Computed values

formula & symmetry & theory & result \\
\hline
AuLa$_{4}$TeSe$_{2}$ & P2/m, No. 10 & r²SCAN+rVV10 & theoretical band gap 0.00 eV \\
Y$_{4}$C & P$\bar{3}$m1, No. 164 & r²SCAN & volume 27.8 Å³ per atom \\